Computed values

compound & symmetry & case & method & remark & result \\
\hline
amorphous In-Ga-Zn oxide (In:Ga:Zn = 1:1:2) & - & Zn atom (bonded to 4 O; to 5 O without the defect; 2.62 Å from the defect) at an O vacancy holding two H (charge +2; as one H on metal and a hydroxyl; the missing O was bonded to 2 In and 2 Zn; nearest metals Zn at 1.9 Å, In at 2.2 Å, In at 2.5 Å, Zn at 2.6 Å and Ga at 3.3 Å) & LAK on r2SCAN geometries & such values missed their lab check; a learned potential made the glass & ⁶⁷Zn quadrupole coupling C_Q (eQV_zz/h) 20.8 MHz \\
amorphous ternary oxide containing gallium and zinc in a mole ratio of 5 to 1 & - & O atom (bonded to 2 Ga; to 2 Ga and 1 Zn without the defect; 1.68 Å from the defect) at interstitial H (charge -1; as a hydroxyl; nearest metals Zn at 2.2 Å, Ga at 2.6 Å, Ga at 2.7 Å, Ga at 2.8 Å and Ga at 2.9 Å) & LAK on r2SCAN geometries & such values missed their lab check; a learned potential made the glass; metals trap two of the electrons; includes a lasting rearrangement of the glass & ¹⁷O C_Q -4.21 MHz \\
2H-molybdenum(IV) selenide & - & point defect C$_{i}$ & r2SCAN+rVV10 with HSE06 band edges & a lower state may be missing; a charge may not be stable; a further charge may be stable & highest stable defect charge state 1 e \\
hydrolytic cleavage of the Ge–O bond in a Ge(OH)F$_2$-OSiH$_3$ cluster representing the oxide of SiGe in water & - & 3 additional explicit water molecules, pure water, associative mechanism & LC-ωPBE-D3(BJ)/SMD//B3LYP-D4 & this method missed its lab check; in ωB97M-V/SMD it lies below a neighboring minimum, so is no barrier from that side & Gibbs energy ΔG of transition state 3 (involving 2 hydrogen transfers) at 25 °C referenced to the reactants at infinite separation 14.1 kJ mol⁻¹; relative Gibbs energy of TS4 (hydrogen transfer, 25 °C, separated reactants taken as zero) 14.4 kJ mol⁻¹ \\
α-cristobalite SiO2(101) with 4.9 single silanols per nm² & - & reaction O-H* + SiCl4 + NH3 → O-SiCl3* + NH3·HCl (first ligand exchange), 1.63 nm² cell & transition-state theory on HSE06-D3(BJ)//r2SCAN+rVV10 with a ωB97M-V cluster correction & r2SCAN+rVV10 missed its lab check on barriers & log_10 k(100 °C) for barrier crossing by the adsorbed reactant (k in s⁻¹) 6.6; log_10 k(200 °C) for barrier crossing by the adsorbed reactant (k in s⁻¹) 7.5; log_10 k(300 °C) for barrier crossing by the adsorbed reactant (k in s⁻¹) 8.1; log_10 k(400 °C) for barrier crossing by the adsorbed reactant (k in s⁻¹) 8.5 \\
N replacing O near the interface of an amorphous Al$_2$O$_3$ layer on amorphous InGa$_3$Zn$_2$O$_8$ & - & interface 1, depth 0.7 Å into a-Al$_2$O$_3$, 3 aluminum neighbors & TASK & one site in one model; one charge is only metastable; the glass itself may hold the carrier; includes a wider rearrangement of the stack; not converged with the cell's size; the same calculation in HSE06 missed its lab check & defect level (+2/+1) above E$_V$ of a-InGa$_3$Zn$_2$O$_8$ -0.01 eV \\
β-Si3N4 & P63/m & Al on Si's site next to Si on N's site, on the N site with 3 Si neighbours at a mean 1.74 Å, net spin 0 μB at charge 0 and 1 μB at charge -1, in a metastable form at charge 0 & DFT (r2SCAN) & one charge is never the lowest (negative U); the pair isn't bound at some charges; such values missed their lab check & reorganisation energy λ for q = 0, starting at the q = -1 equilibrium geometry 1.12 eV; S$_{HR}$ in charge state 0, from the geometry of charge state -1 23; effective mode energy in charge state 0, one-dimensional 0/-1 configuration coordinate 42 meV; reorganisation energy λ for q = -1, starting at the q = 0 equilibrium geometry 1.26 eV; S$_{HR}$ in charge state -1, from the geometry of charge state 0 28; effective mode energy in charge state -1, one-dimensional 0/-1 configuration coordinate 40 meV \\
ordered Hf$_{0.5}$Zr$_{0.5}$O$_2$ & No. 7 & C$_{O}$-W$_{Hf}$ associate, polar orthorhombic phase, Hf and Zr in alternate (001) planes, charge -1, spin 1/2, on the O site with 1 Hf and 2 Zr at a mean 2.11 Å, about C1 symmetry, nucleus: C with 1 W at 1.79 Å and 2 Zr at 2.15 to 2.22 Å, part of the defect, 1.79 Å from the atom with the most spin & r2SCAN on HSE06 geometries & in a test radical the isotropic part was over 25% off the all-electron value & ¹³C Fermi contact term a -15.5 MHz; ¹³C anisotropic hyperfine parameter b (A∥ = a + 2b) 4.42 MHz \\
substitutional H at the Co site 4.3 Å below the Co/Si-terminated CoSi(100) surface & - & H at the vacancy edge, cost of creating the vacancy included & RPBE on rescaled rev-vdW-DF2 geometries & the same calculation in rev-vdW-DF2 missed its lab check on pure metals; the clean slab may be magnetic & substitution energy of H for Co, H from gaseous ½ H$_2$, Co returned to ferromagnetic solid Co 1.91 eV \\
wurtzite ZnO & P63mc & F on O's site next to Sn on Zn's site, in its lowest form at each charge & DFT (r2SCAN) & not checked against measurements & relaxation volume in charge state +1 with the Fermi level at the valence band maximum 12.5 Å³; relaxation volume (charge state +1, electron reservoir at the CBM) 14.1 Å³; sensitivity of the defect formation energy to biaxial tensile strain in the (001) plane, charge state +1, electron chemical potential at the VBM -154 meV/%; dE_f/dε for uniaxial stress ∥ [100] (ε > 0 in tension, q = +1, E$_F$ = E$_{VBM}$, min. over orientations) -52 meV/%; maximum strain derivative of the defect formation energy over orientations, uniaxial tension along [100], charge state +1, Fermi level at the VBM -18 meV/% \\
gas-phase proton-transfer reaction BBrI$_2$ + HI → BI$_3$ + HBr & - & - & transition-state theory with Eckart tunneling on r2SCAN-D4//ωB97X-D3(BJ) & the same calculation in ωB97M-V missed its lab check on rates & log10(k$_∞$/cm³ molecule⁻¹ s⁻¹) at 100 °C -24.3; log10(k$_∞$/cm³ molecule⁻¹ s⁻¹) at 200 °C -22.0; log10(k$_∞$/cm³ molecule⁻¹ s⁻¹) at 300 °C -20.5; log10(k$_∞$/cm³ molecule⁻¹ s⁻¹) at 400 °C -19.5 \\
AlSb (F-43m) with O on 6.25% of the Sb sites (1.1×10²¹ cm⁻³) & - & periodic array of neutral dopants, at the undoped r2SCAN+rVV10 lattice, site symmetry 3m, no spin-orbit coupling & TASK on r2SCAN geometries & not checked against measurements & O character of the CBM 0.7 %; minority-spin CBM minus majority-spin CBM 0.102 eV \\
the reaction MoO2(acac)2* → MoO(acac)2* + O* on Mo(110) precovered with 24.0 B per nm² & - & 1.75 nm² cell, acac: acetylacetonate & rev-vdW-DF2 & this method missed its lab check on clean surfaces' barriers; the barrier may be too high, as the path starts above the reactants' lowest state; the search may have missed a lower arrangement of the layer & transition-state level on the energy profile, with the gas-phase reactant as zero -1.57 eV \\
tetragonal hafnium orthosilicate & No. 141 & point defect Cu$_{Hf}$, charge +1, spin 2, about C1 symmetry, nucleus: Si with 4 O at 1.60 to 1.71 Å, 4.11 Å from the atom with the most spin & DD-PBE0 on HSE06 geometries & a lower, rearranged state exists & ∫(ρ↑ − ρ↓) dV over the atom's Voronoi cell -0.008 electrons \\
gas-phase ligand-exchange reaction TaHCl$_4$ + SiH$_4$ → TaH$_2$Cl$_3$ + SiH$_3$Cl & - & - & transition-state theory with Eckart tunneling on PBE0-D3(BJ)//ωB97X-D3(BJ) & not checked against measurements & log10(k$_∞$/cm³ molecule⁻¹ s⁻¹) at 100 °C -25.2; log10(k$_∞$/cm³ molecule⁻¹ s⁻¹) at 200 °C -22.8; log10(k$_∞$/cm³ molecule⁻¹ s⁻¹) at 300 °C -21.1; log10(k$_∞$/cm³ molecule⁻¹ s⁻¹) at 400 °C -19.9 \\
AlCl3* → AlCl2* + Cl* on Al/Ni-terminated NiAl(110) with 2.4 acac per nm² & - & 1.64 nm² cell, acac: acetylacetonate & RPBE//rev-vdW-DF2 & the saddle has no imaginary mode on a rigid slab & reaction barrier measured from the adsorbed reactant 0.35 eV; transition-state level on the energy profile, with the gas-phase reactant as zero 0.28 eV \\